Simulation summary

* BaBi2Ga2O7 [C2, #5]: r2SCAN shifted to the HSE06 gap threshold energy for direct absorption of 1 per micrometer 4.24 eV, calculated energy difference ΔE (absorption onset minus band gap) 0.09 eV, threshold energy for direct absorption of 10 per micrometer 4.48 eV, direct-transition absorption coefficient α(589 nm) 0.00 per μm, ideal solar cell efficiency η (thickness L = 0.5 μm, direct absorption) 0.0 %
* KFe3(SO4)2(OH)6 [R-3m, #166]: r2SCAN+U shifted to the HSE06 gap threshold energy for direct absorption of 1 per micrometer 3.54 eV, calculated energy difference ΔE (absorption onset minus band gap) 0.28 eV, threshold energy for direct absorption of 10 per micrometer 4.08 eV, direct-transition absorption coefficient α(589 nm) 0.00 per μm, ideal solar cell efficiency η (thickness L = 0.5 μm, direct absorption) 0.9 %
* C12H19N3O4 [Pc, #7]: r2SCAN+rVV10 shifted to the HSE06 gap threshold energy for direct absorption of 1 per micrometer 2.88 eV, calculated energy difference ΔE (absorption onset minus band gap) 0.08 eV, threshold energy for direct absorption of 10 per micrometer 2.88 eV, direct-transition absorption coefficient α(589 nm) 0.00 per μm, ideal solar cell efficiency η (thickness L = 0.5 μm, direct absorption) 4.5 %
* RbSrSbCl6 [P312, #149]: r2SCAN shifted to the HSE06 gap with spin–orbit coupling threshold energy for direct absorption of 1 per micrometer 4.09 eV, calculated energy difference ΔE (absorption onset minus band gap) 0.02 eV, threshold energy for direct absorption of 10 per micrometer 4.18 eV, direct-transition absorption coefficient α(589 nm) 0.00 per μm, ideal solar cell efficiency η (thickness L = 0.5 μm, direct absorption) 0.0 %
* thallous oxalate [P21/c, #14]: r2SCAN shifted to the HSE06 gap threshold energy for direct absorption of 1 per micrometer 4.32 eV, calculated energy difference ΔE (absorption onset minus band gap) 0.27 eV, threshold energy for direct absorption of 10 per micrometer 4.40 eV, direct-transition absorption coefficient α(589 nm) 0.00 per μm, ideal solar cell efficiency η (thickness L = 0.5 μm, direct absorption) 0.0 %
* CaZn2F6 [P-31m, #162]: r2SCAN shifted to the HSE06 gap threshold energy for direct absorption of 1 per micrometer 8.00 eV, calculated energy difference ΔE (absorption onset minus band gap) 0.74 eV, threshold energy for direct absorption of 10 per micrometer 8.98 eV, direct-transition absorption coefficient α(589 nm) 0.00 per μm, ideal solar cell efficiency η (thickness L = 0.5 μm, direct absorption) 0.0 %
* TlBaSCl [R3m]: r2SCAN+rVV10 shifted to the HSE06 gap threshold energy for direct absorption of 1 per micrometer 3.69 eV, calculated energy difference ΔE (absorption onset minus band gap) 0.24 eV, threshold energy for direct absorption of 10 per micrometer 4.00 eV, direct-transition absorption coefficient α(589 nm) 0.00 per μm, ideal solar cell efficiency η (thickness L = 0.5 μm, direct absorption) 0.8 %
* C15H11FO [Cc]: r2SCAN+rVV10 shifted to the HSE06 gap threshold energy for direct absorption of 1 per micrometer 3.28 eV, calculated energy difference ΔE (absorption onset minus band gap) 0.00 eV, threshold energy for direct absorption of 10 per micrometer 3.41 eV, direct-transition absorption coefficient α(589 nm) 0.00 per μm, ideal solar cell efficiency η (thickness L = 0.5 μm, direct absorption) 2.3 %
* TlPbPmBr6 [P-31c, #163]: r2SCAN+rVV10 shifted to the HSE06 gap (remark: 4f levels left out) threshold energy for direct absorption of 1 per micrometer 4.39 eV, calculated energy difference ΔE (absorption onset minus band gap) 0.11 eV, threshold energy for direct absorption of 10 per micrometer 4.64 eV, direct-transition absorption coefficient α(589 nm) 0.00 per μm, ideal solar cell efficiency η (thickness L = 0.5 μm, direct absorption) 0.0 %
* Cs2(SH)I [P21/m, #11]: r2SCAN+rVV10 shifted to the HSE06 gap threshold energy for direct absorption of 1 per micrometer 4.94 eV, calculated energy difference ΔE (absorption onset minus band gap) 0.40 eV, threshold energy for direct absorption of 10 per micrometer 5.55 eV, direct-transition absorption coefficient α(589 nm) 0.00 per μm, ideal solar cell efficiency η (thickness L = 0.5 μm, direct absorption) 0.0 %
* Mg4FeO5 [P-1]: r2SCAN+U shifted to the HSE06 gap threshold energy for direct absorption of 1 per micrometer 4.78 eV, calculated energy difference ΔE (absorption onset minus band gap) 1.11 eV, threshold energy for direct absorption of 10 per micrometer 6.03 eV, direct-transition absorption coefficient α(589 nm) 0.00 per μm, ideal solar cell efficiency η (thickness L = 0.5 μm, direct absorption) 0.0 %
* CaBi2SnO6 [R3, #146]: r2SCAN shifted to the HSE06 gap threshold energy for direct absorption of 1 per micrometer 4.32 eV, calculated energy difference ΔE (absorption onset minus band gap) 0.08 eV, threshold energy for direct absorption of 10 per micrometer 4.39 eV, direct-transition absorption coefficient α(589 nm) 0.00 per μm, ideal solar cell efficiency η (thickness L = 0.5 μm, direct absorption) 0.0 %
* RbBaMoF6 [P-31c, #163]: r2SCAN+U shifted to the HSE06 gap threshold energy for direct absorption of 1 per micrometer 5.94 eV, calculated energy difference ΔE (absorption onset minus band gap) 1.87 eV, threshold energy for direct absorption of 10 per micrometer 8.22 eV, direct-transition absorption coefficient α(589 nm) 0.00 per μm, ideal solar cell efficiency η (thickness L = 0.5 μm, direct absorption) 0.0 %
* Na3GaCr2S6 [C2/m, #12]: r2SCAN shifted to the HSE06 gap threshold energy for direct absorption of 1 per micrometer 2.99 eV, calculated energy difference ΔE (absorption onset minus band gap) 0.14 eV, threshold energy for direct absorption of 10 per micrometer 3.12 eV, direct-transition absorption coefficient α(589 nm) 0.00 per μm, ideal solar cell efficiency η (thickness L = 0.5 μm, direct absorption) 4.5 %
* barium pyroborate [P21/c, #14]: r2SCAN shifted to the HSE06 gap threshold energy for direct absorption of 1 per micrometer 6.33 eV, calculated energy difference ΔE (absorption onset minus band gap) 0.64 eV, threshold energy for direct absorption of 10 per micrometer 6.80 eV, direct-transition absorption coefficient α(589 nm) 0.00 per μm, ideal solar cell efficiency η (thickness L = 0.5 μm, direct absorption) 0.0 %
* ZnInVF6 [C2, #5]: r2SCAN+U shifted to the HSE06 gap threshold energy for direct absorption of 1 per micrometer 3.30 eV, calculated energy difference ΔE (absorption onset minus band gap) 0.07 eV, threshold energy for direct absorption of 10 per micrometer 5.89 eV, direct-transition absorption coefficient α(589 nm) 0.00 per μm, ideal solar cell efficiency η (thickness L = 0.5 μm, direct absorption) 1.6 %